Computed values

* AsCdFr2SbZn [Cm]: PBEsol formation energy -0.31 eV/atom
* CuGe2LaNi [P4/nmm]: MACE-MPA-0 (machine-learned potential) formation energy -0.66 eV/atom